Calculated properties

compound, symmetry, theory, result
tetragonal GaCu2Ni9, "P4/mmm, No. 123", r2SCAN meta-GGA, CIE L* 84; a* coordinate in CIELAB color space 0.00; CIE b* 3; CIELAB chroma 3
monoclinic Cu2Ni4Fe, "C2/m, No. 12", r2SCAN meta-GGA, magnetization 0.82 T; degree of spin polarisation at the Fermi energy -64 %
monoclinic BiSbF8, "P21/m, No. 11", r2SCAN+rVV10, elastic shear modulus 15.7 GPa; Young modulus 41.3 GPa; Poisson ratio 0.32; theoretical density 5.61 g cm⁻³; hydrostatic bulk modulus 36.5 GPa; A^U 0.48
cubic MgLa6Te8, "Fm-3m, No. 225", r2SCAN+rVV10, computed band-gap energy 0.00 eV
triclinic SnGaIn6, "P-1, No. 2", r2SCAN meta-GGA, elastic stiffness C11 51.6 GPa; elastic stiffness C12 37.2 GPa; elastic stiffness C13 39.2 GPa; elastic stiffness C22 60.7 GPa; elastic stiffness C23 36.3 GPa; elastic stiffness C33 51.9 GPa
BaSb, P-62m, r2SCAN+rVV10, energy offset between the first and second valence bands 0.00 eV
monoclinic FeNiLaCaO6, "Pc, No. 7", HSE06 hybrid DFT, maximum absolute site-projected moment within Fe spheres 3.14 μB; maximum absolute site-projected moment within Ni spheres 1.50 μB
orthorhombic Ga4Pt4Sc3, "Immm, No. 71", r2SCAN meta-GGA, "ε″ (interband, 3 eV) 13; ε″ (interband, 5 eV) 7.5"
monoclinic Ga6AgPd2, "C2/m, No. 12", r2SCAN meta-GGA, "ε″ (interband, 0.5 eV) 36; ε″ (interband, 0.75 eV) 29; ε″ (interband, 1 eV) 34; ε″ (interband, 1.25 eV) 38; ε″ (interband, 1.5 eV) 33; ε″ (interband, 2 eV) 28"
orthorhombic Ho2SiO4Se, "Pbcm, No. 57", r2SCAN shifted to the HSE06 gap, refractive index in the long-wavelength limit 2.16; high-frequency relative permittivity 4.68; n at 589 nm 2.24; zero-frequency electronic birefringence Δn(0) 0.037; 589 nm birefringence 0.041; Vd 21
monoclinic BiBaBO4, "P21/m, No. 11", r2SCAN shifted to the HSE06 gap, "n (λ = 589 nm, E at 16° to c) 2.03; nb(589 nm) 2.06; refractive index at 589 nm in a direction 39° from the a axis 2.08"
CaLa2I6, C2/m, r2SCAN+rVV10, ΔE_hull 28 meV/atom; cohesive energy 3.85 eV atom⁻¹; theoretical density 4.87 g cm⁻³; formation energy with SOC -1.675 eV atom⁻¹